Simulation summary

| crystal | symmetry | system | method | result |
|---|---|---|---|---|
| ZrVS3Se | Pm | -1.5% uniaxial strain along [010] | MS-B86bl | density of states N(E) averaged over approximately EF ± 0.2 eV 0.318 states/eV per atom; spin polarization around the Fermi energy 76.24 %; maximum site-projected spin moment 1.307 μ_B |
| Sn2Ag3Cu3Sb2 | Pm | - | DFT (r2SCAN) | formation energy from the elements 0.13 eV/atom |
| B20 CrGe | P213 | at 3 GPa | hybrid DFT (HSE06) | density of states N(E) averaged over approximately EF ± 0.2 eV 0.280 states/eV per atom; spin polarization around the Fermi energy -99.99 %; maximum site-projected spin moment 2.196 μ_B |
| CsRbNiBr5 | Imm2 | - | PBEsol+DMFT | largest long-lived d-shell local moment in the paramagnetic state 1.090 μ_B; maximum instantaneous local moment of a d shell 1.429 μ_B |
| CsHI2 | I4/mcm | -1% uniaxial strain along [100] | hybrid DFT (HSE06) | average volume per atom 44.0 Å3/atom |
| Ga2In4Sb3As3 | P-4m2 | - | DFT-PBEsol | single-crystal elastic constant C44 32.22 GPa; VRH Poisson's ratio 0.290; empirically estimated Vickers hardness 3.782 GPa; longitudinal acoustic velocity (polycrystalline average) 3.887 km/s; polycrystalline transverse sound velocity 2.115 km/s; Debye temperature from elastic wave velocities 227.7 K |
| α-O | C2/m | started as C2/m | rVV10 | maximum site-projected spin moment 0.645 μ_B |
| CoZrLiSi | F-43m | - | DFT-PBEsol | calculated minimum vertical band gap 1.745 eV |
| Sr4GeS5 | I4/m | - | PET-MAD-S 1.6 (machine-learned potential) | average volume per atom 26.3 Å3/atom |
| KPbTa2O6 | Fm-3m | +2% uniaxial strain along [110] | DFT-PBEsol | density of states N(E) averaged over approximately EF ± 0.2 eV 0.242 states/eV per atom; strain energy per atom 2.975 meV/atom; stress along the uniaxial loading direction (positive for tension) 3.815 GPa |
| Ni3PtCo2 | R-3m | - | DFT (r2SCAN) | magnetic moment 1.09 μ_B/atom |
| SnCuZr | Pnma | - | DFT-PBEsol | density of states N(E) averaged over approximately EF ± 0.4 eV 0.449 states/eV per atom |